First-principles data

Within HSE06, trigonal Ba1 Mo1 O6 Sb1 [No. 149] (remark: doubtful: it includes the strain energy of another functional's geometry) is found to have a formation energy from the elements of -2.0 eV per atom. monoclinic Ge1 Sn1 [No. 4] was studied in LDA (remark: doubtful: it includes the strain energy of another functional's geometry), where its formation energy from the elements equals 0.1 eV per atom.